Within DFT-r2SCAN, Ag2InGaGeO6 (C2) is found to have a harmonic average of the effective mass of holes over crystal directions of 1.807 m0, a polycrystalline shear modulus in the Voigt-Reuss-Hill approximation of 33.12 GPa, a Young's modulus E in the Hill approximation of 90.08 GPa, an enthalpy of mixing ΔH$_{mix}$ from the C2/m end members Ag$_{2}$In$_{2}$GeO$_{6}$ and Ag$_{2}$Ga$_{2}$GeO$_{6}$ of 14.73 meV per atom, a ν$_{VRH}$ of 0.360 and a polycrystalline longitudinal elastic wave velocity v$_{l}$ of 4.904 km/s.